formula; system; theory; remark; ground-state QTAIM charge of N [e]; final-state partial charge on N from Bader analysis, including the charge of the core hole [e]
clean GaN(10-10) slab; "surface N atom (bonded to 3 Ga, and to Al of the adsorbate; 0.1 Å above the adsorbate-free surface's top heavy atom) beside reacted AlMe2(OiPr) (split into C4H10AlO (on Ga and N) and CH3 (on Ga)), coverage 1.01 × 10¹⁴ cm⁻²"; r²SCAN on r²SCAN+rVV10 geometries; other products may be lower; -1.70; -1.40